First-principles data

Task: estimate the r2SCAN+D3(BJ)-ATM result for Sr<sub>2</sub>Ir (Fm-3m, cubic).
Answer: V/N 30.8 Å³ per atom